{"compound": "MoRuAl₄ (100) surface", "space_group": "Cmmm, orthorhombic", "system": "6.8 Å slab", "method": "r2SCAN+rVV10", "remark": "doubtful: it includes the strain energy of another functional's geometry", "surface energy γ [J/m2]": 1.88}
{"compound": "Sr₃P₄ (010) surface", "space_group": "Fdd2, orthorhombic", "system": "4.3 Å slab", "method": "MACE-MPA-0 (machine-learned potential)", "surface energy γ [J/m2]": 0.61}
{"compound": "Cu3Au-type ZnPt₃ (111) surface", "system": "6.8 Å slab", "method": "RPBE", "remark": "doubtful: it includes the strain energy of another functional's geometry", "surface energy γ [J/m2]": 1.17}
{"compound": "Cd₃Hg₂Se₅ (100) surface", "space_group": "I-4m2, tetragonal", "system": "6.5 Å slab", "method": "PET-OMAD-S (machine-learned potential)", "surface energy γ [J/m2]": 0.30}